| Compound | Space group | Case | Method | Remark | Result |
|---|---|---|---|---|---|
| CdSbO2F | P21/m | +1% equibiaxial strain in (100), other strain components zero | rVV10 | without LO-TO splitting | highest phonon wavenumber at q = 0 (without LO–TO splitting) 608 1/cm |
| CdMgSeTe | I212121 | - | PET-MAD-S 1.6+D3(BJ) (machine-learned potential) | - | lowest zone-center optical phonon frequency (negative if imaginary) 47.49 1/cm; average lattice thermal conductivity at 300 K 4.458 W/mK; average κL at 300 K (isotopically pure) 4.565 W/mK |
| AlZr4InC2 | P-6m2 | - | DFT-r2SCAN | - | formation energy per atom -0.82 eV/atom |
| Au2ZnSnS3Se | P1 | - | r2SCAN+SOC | - | calculated VBM–CBM gap 1.48 eV |
| SnGe4 | Imma | ε_biax = -1.2% in the (100) plane | PET-OMat-S (machine-learned potential) | without LO-TO splitting | highest phonon wavenumber at q = 0 (without LO–TO splitting) 265 1/cm |
| MgTiCuPt | F-43m | - | DFT-HSE06 | - | calculated VBM–CBM gap 0.00 eV |
| Hg2Zn2Se3Te | Cm | ε_biax = -2.4% in the (001) plane | Stillinger-Weber (force field) | - | V/N 26.1 Å^3/atom |
| SnGeSi4 | P3m1 | - | DFT-r2SCAN | - | a 4.002 angstrom; c 9.844 angstrom; theoretical density 3.693 g/cm³; mean nearest-neighbor separation 2.410 angstrom; d_min(Si–first shell) 2.342 angstrom; longest center-to-vertex distance in the Si coordination polyhedron 2.592 angstrom |
| GaAl5P6 | Pmm2 | - | PET-OMAD-S (machine-learned potential) | - | bulk elastic modulus 82 GPa |
| SrAuAg | P-6m2 | - | DFT (LDA) | - | calculated VBM–CBM gap 0.00 eV |
| Ga2AlAsBi2 | P3m1 | - | AM05 | doubtful: it includes the strain energy of another functional's geometry | formation energy per atom 0.01 eV/atom |
| Ba2AlAu | P3m1 | - | DFT-HSE06 | - | N(E) within ~0.2 eV of EF 0.922 states/eV per atom; ⟨vF⟩ 3.037 10⁵ m/s |